Simulation summary

Calculations on hexagonal Ti<sub>4</sub>GaGeN<sub>2</sub> [P-6m2] with SOGGA11 yield an enthalpy of formation of -1.2 eV/atom.